First-principles data

AcGaSi (space group P2_13, No. 198)
functional: r²SCAN
net magnetic moment: 0.00 μB per atom

Mn3Ni4Sb3 (space group P3m1, No. 156)
functional: r²SCAN
net magnetic moment: 1.26 μB per atom

NaYSiSe4 (space group Ama2, No. 40)
functional: r²SCAN
net magnetic moment: 0.00 μB per atom

KLaF4 (space group P4/mmm, No. 123)
functional: r²SCAN
net magnetic moment: 0.00 μB per atom

TmAgSe2 (space group P2_12_12_1, No. 19)
functional: r²SCAN
remark: 4f moments left out
net magnetic moment: 0.00 μB per atom

Ac3SbSe3 (space group C2)
functional: r2SCAN+rVV10
net magnetic moment: 0.00 μB per atom

CaTiBr6 (space group R3, No. 146)
functional: rev-vdW-DF2
net magnetic moment: 0.00 μB per atom

NbGa2 (space group Pnma, No. 62)
functional: r²SCAN
net magnetic moment: 0.00 μB per atom

GaHf11N12 (space group Amm2)
functional: r²SCAN
net magnetic moment: 0.00 μB per atom

CsSnBr2Cl (space group Pnma, No. 62)
functional: r2SCAN+rVV10
net magnetic moment: 0.00 μB per atom

HT-TiPtGe (space group Pnma)
functional: r²SCAN
net magnetic moment: 0.00 μB per atom

BaPbHf2O6 (space group Amm2, No. 38)
functional: r²SCAN
net magnetic moment: 0.00 μB per atom